Calculated properties

tetragonal VHfCN (P4/mmm), -2% biaxial strain parallel to (001) by DFT (PBE) => atomic volume 10.4 Å³/atom